Simulation summary

DFT-PBEsol predicts that FeCo₃Ga₄ (space group P4/mmm) has a density of states within about 0.4 eV of the Fermi energy of 0.685 states/eV per atom, a DOS spin polarization near E_F of -9.88 %, a VRH shear modulus G of 95.63 GPa, a Hill Young's modulus E_H of 247.6 GPa, a C11 of 281.7 GPa and a C12 of 167.4 GPa.
DFT-PBEsol gives the (010) surface of Cd3ZnS2Se2 (space group Amm2) (15.8 Å film) a valence band maximum below the vacuum level of 4.97 eV.
DFT-PBEsol gives Ca2Ir4NiP3 (space group P-4m2) (remark: doubtful: it relaxed to a cell whose proportions differ from the given one's by over 8%) a density of states within about 0.4 eV of the Fermi energy of 0.547 states/eV per atom.
PET-OMAD-S (machine-learned potential) predicts that the (100) surface plane of In₃Ga₂PSb₄ (space group Imm2) (slab thickness = 4.4 Å) has an E_surf of 0.40 J m-2.
DFT-PBEsol predicts that an indium atom occupying a tin lattice site (In_Sn) in SnWO₅ (space group C2) (sublattice concentration 1/4) has a ΔE_sub of 2.10 eV.
DFT-PBEsol gives a ruthenium atom occupying a gallium lattice site (Ru_Ga) (site 2 of 2) in gamma-gallium monoselenide (space group R3m) (sublattice concentration 1/14) (remark: doubtful: it includes the strain energy of another functional's geometry) a ΔE_sub of 3.09 eV.
DFT-HSE06 gives the (100) surface of RhAs (space group Pnma) (11.2 Å film) a vacuum work function of 4.99 eV.
DFT-r2SCAN gives the (11-20) surface of Ga4AlN2As3 (space group R3m) (3.7 Å film) a valence band maximum below the vacuum level of 5.74 eV.
PET-MAD-S 1.6 (machine-learned potential) predicts that Ta2NbWC3 (space group R3m) has a lowest Γ-point phonon frequency excluding acoustic modes (imaginary reported as negative) of 56.71 1/cm.
DFT-r2SCAN predicts that ordered Si₀.₅Ge₀.₅ (space group P3m1) has a lattice parameter a of 3.925 Å and a c of 9.593 Å.
DFT-PBEsol gives Ti₂CoNi₂Si₄ (space group P3m1) a compression modulus of 174 GPa.
DFT-PBEsol predicts that a barium atom occupying a strontium lattice site (Ba_Sr) in SrCu₂B₂O₆ (space group I4/mcm) (sublattice concentration 1/4) (remark: not the ground state) has a ΔE_sub of 0.12 eV.
DFT-HSE06 predicts that a tellurium atom occupying a sulfur lattice site (Te_S) (3-fold site) in LaCuS₂ (space group P2₁/c) (sublattice concentration 1/16) (remark: doubtful: it includes the strain energy of another functional's geometry) has a ΔE_sub of 1.01 eV.
rVV10 predicts that a neutral H vacancy in perovskite CsCaH3 (space group Pm-3m) (40-atom cell) has a computed max. energy gap near E_F of 2.481 eV and a computed HOMO-LUMO gap of 0.389 eV.
DFT-HSE06 gives the (010) surface of La2AlSi (space group Amm2) (9.0 Å film) a vacuum work function of 3.05 eV.
PET-OMat-S (machine-learned potential) gives TiNb₃Ni₄ (space group I4mm) a VRH shear modulus G of 57.13 GPa, a Hill Young's modulus E_H of 154.4 GPa, a largest normal-mode wavenumber at the simulation cell's Brillouin-zone center of 256.2 1/cm, a TiNi–NbNi mixing energy (P4/nmm endmembers as reference) of -20.79 meV atom⁻¹, a polycrystalline Poisson's ratio ν (Hill average) of 0.351 and a polycrystalline longitudinal elastic wave velocity v_l of 5.551 km/s.
DFT-HSE06 gives a cobalt atom occupying an indium lattice site (Co_In) in φ-AgIn₂ (space group I4/mcm) (sublattice concentration 1/16) a density of states within about 0.4 eV of the Fermi energy of 0.366 states/eV per atom.
DFT-r2SCAN predicts that the (100) surface of Fr2HgF2Cl2 (space group I4/mmm) (12.4 Å film) has a CBM depth below vacuum of 3.15 eV.
DFT-r2SCAN gives the (10-10) surface plane of Ba₂RhNi₂ (space group R-3m) (slab thickness = 3.7 Å) (remark: doubtful: a label or description may not fit the structure that was computed) a magnetic moment per atom of 0.30 Bohr magnetons per atom.
DFT-r2SCAN gives the (11-20) surface plane of Ba₂Pt₂Al (space group R-3m) (slab thickness = 8.7 Å) a density of states within about 0.2 eV of the Fermi energy of 0.703 states/eV per atom.
DFT-HSE06 gives the (100) surface plane of Tl₂HgGeTe₄ (space group I-42m) (slab thickness = 12.5 Å) a computed smallest valence-to-conduction band gap at the same k-point of 1.262 eV.
DD-RSH-CAM predicts that wurtzite ZnO (space group P63mc) has a computed max. energy gap near E_F of 4.006 eV and a computed HOMO-LUMO gap of 4.006 eV. As measured, ZnO (P63mc) has a band gap of 3.44 eV.
BEEF-vdW predicts that Sc2GeTe (space group P63/mmc) has a density of states within about 0.4 eV of the Fermi energy of 0.265 states/eV per atom.
DFT (LDA) gives VSn2 (space group P6422) a density of states within about 0.2 eV of the Fermi energy of 0.867 states/eV per atom, a DOS spin polarization near E_F of 11.20 % and a largest atomic spin magnetic moment of 0.209 μ_B.